Ge1 Si2 Ti3 Zr3 [P31m, no. 157], Hf_{Ti}, 1 in 9 by optPBE-vdW -> DOS near EF (about ±0.4 eV) 0.805 states/eV per atom
Cl1 O4 P1 Sn2 [Ama2, no. 40], As_{O} (site 3 of 3), 1 in 24 by WC -> total spin magnetic moment of the cell 1 Bohr magnetons, maximum site-projected spin moment 0.559 Bohr magnetons
strontium tungsten oxide (SrWO₄) [C2/c, no. 15], Ni_{W}, 1 in 4 by AM05+U -> calculated largest spacing between adjacent energy levels near the Fermi level 2.240 eV, calculated gap between the highest occupied and lowest unoccupied levels 0.164 eV
Cu4 La3 Ru2 (110) [C2/m, no. 12], 7.8 Å film by optB88-vdW -> work function Φ 3.46 eV
Zr2FeAl3 [R-3m], Hf substituting for Zr, 1 in 8 by SevenNet-l3i5 (machine-learned potential) -> ΔE_sub 0.09 eV
Bi1 Mg2 O6 Y1 [R3, no. 146], V_{Y}⁰, 40-atom cell by DD-r2SCANH (remark: doubtful) -> calculated largest spacing between adjacent energy levels near the Fermi level 3.395 eV
CoPt3Ni2 [C2/m], (100) surface, 12.9 Å film by DFT-r2SCAN -> magnetization M 0.84 Bohr magnetons per atom
Ba2Mg3In4Al [P-4m2], Cd substituting for In (site 3 of 3), 1 in 16 by DFT-HSE06 -> DOS near EF (about ±0.4 eV) 0.380 states/eV per atom
ordered Ba₀.₅Sr₀.₂₅Ca₀.₂₅Se₀.₅S₀.₅ [P2/m, no. 10] by DFT-HSE06 (remark: doubtful) -> electron band mass 0.42 m_e
Cr4 Ga1 Ni1 S8 [I4̄m2, no. 119], Se_{S} (next to 3 Cr and 1 Ni), 1 in 16 by DFT-PBEsol -> lattice constant a 6.900 Å, unit cell dimension c 9.762 Å, avg. dopant–NN distance (4 neighbors) 2.406 Å, change in average atomic volume 1.162 %
N2 W1 Y1 [Pnma, no. 62], O_{N} (next to 3 W and 3 Y), 1 in 16 by DFT-r2SCAN -> lattice constant a 5.720 Å, cell parameter along the b axis 3.195 Å, unit cell dimension c 10.48 Å, avg. dopant–NN distance (6 neighbors) 2.313 Å, change in average atomic volume 0.059 %
Al3 Hf1 Ni4 [P4/mmm, no. 123], Al_{Hf}⁰, 32-atom cell by DFT-HSE06 -> DOS near EF (about ±0.4 eV) 0.356 states/eV per atom
Ca1 Ga2 Pd1 Si1 [C2, no. 5] by HISS -> calculated band gap 0.00 eV
Pd2Si [P31m], Cu substituting for Pd (4-fold site), 1 in 18 by DFT-HSE06 -> ΔE_sub 1.09 eV
Al3 Ti4 [Cmmm, no. 65], V_{Ti}⁰ (15-fold site), 28-atom cell, Al-rich by r2SCAN+rVV10 (remark: doubtful: it includes the strain energy of another functional's geometry) -> defect formation energy 3.15 eV
Ga2Al3O8 [C2/m] by OFR2 (remark: doubtful: it includes the strain energy of another functional's geometry) -> ΔHf -2.45 eV per atom
fct CoPt, Sb_{Co}, 1 in 16 by N12 (remark: doubtful) -> total spin magnetic moment of the cell 31.8 Bohr magnetons
manganese dibromide (MnBr₂) [P6₃mc, no. 186], sheet, 2 layers by r2SCAN+rVV10 -> electron affinity (EA) 3.96 eV
ordered Sr₀.₅Ca₀.₅Mg₀.₂₅Zn₀.₇₅ [Fmmm, no. 69] by DFT-r2SCAN -> mean atomic volume 28.4 Å³ per atom
Co2 Hf1 Zn1 Zr1 [Imm2, no. 44] by r2SCAN-L (remark: doubtful: it includes the strain energy of another functional's geometry) -> E_mix (ref. Hf₂Co₂Zn and Zr₂Co₂Zn, both Immm) 1.942 meV atom⁻¹
Ta5Ru [C2/m] by SCAN+rVV10 -> calculated band gap 0.00 eV
Nb1 Pt1 Si1 [Pnma, no. 62], Fe_{Pt}, 1 in 8 by HSE12s -> DOS near EF (about ±0.4 eV) 0.376 states/eV per atom
Ca1 Ga2 Pt1 (001) [Cmcm, no. 63], 3.5 Å film by DFT-r2SCAN -> work function Φ 3.60 eV
Pd1 Pt3 S4 [P4₂/m, no. 84], Bi_{S}, 1 in 16 by DFT-HSE06 -> calculated largest spacing between adjacent energy levels near the Fermi level 0.643 eV, calculated gap between the highest occupied and lowest unoccupied levels 0.000 eV